Computed values

outward diffusion of O at the Ru(10-11) surface, 1.5 O atoms/nm², from its most stable site up to 2.15 Å deep to that on the surface by RPBE + harmonic transition-state theory on rescaled rev-vdW-DF2 geometries and vibrations (remark: the same calculation in rev-vdW-DF2 missed its lab check) -> decadic logarithm of the 200 °C rate coefficient in s⁻¹ 13.0, decadic logarithm of the 300 °C rate coefficient in s⁻¹ 13.0, decadic logarithm of the 400 °C rate coefficient in s⁻¹ 13.1
inward diffusion of O at the Si/Ti-terminated TiSi(210) surface, axes b < c < a, the most weakly bound atom of an adsorbed layer of 5.1 O atoms/nm² (5 per cell), with the others left on the surface, from its most stable site on the surface to that up to 2.15 Å deep by r2SCAN+rVV10 + harmonic transition-state theory on rescaled rev-vdW-DF2 geometries and vibrations (remark: not checked against measurements; the saddle leads to a state with a displaced host atom) -> decadic logarithm of the 200 °C rate coefficient in s⁻¹ -7.6, decadic logarithm of the 300 °C rate coefficient in s⁻¹ -4.0, decadic logarithm of the 400 °C rate coefficient in s⁻¹ -1.4
Si penetration into stepped Mo(321), 1.8 Si atoms/nm², from its most stable site on the surface to that 2.15 to 4.3 Å deep by BEEF-vdW + harmonic transition-state theory on rescaled rev-vdW-DF2 geometries and vibrations (remark: not checked against measurements; a whole plane shifted sideways, so it may depend on the slab's size; a lower route may have been missed; the saddle leads to a state with a displaced host atom) -> decadic logarithm of the 200 °C rate coefficient in s⁻¹ -58.1, decadic logarithm of the 300 °C rate coefficient in s⁻¹ -45.9, decadic logarithm of the 400 °C rate coefficient in s⁻¹ -37.2